{"compound": "gaseous LaEt2(NH2)⁻", "system": "doublet, anion of: amidodiethyllanthanum", "method": "ωB97X-D3(BJ)", "La-C distance (center to ligand) [Å]": 2.548, "La-N distance [Å]": 2.343, "C-La-C angle [degrees]": 111, "smallest C-La-N angle [degrees]": 103, "largest C-La-N angle [degrees]": 111}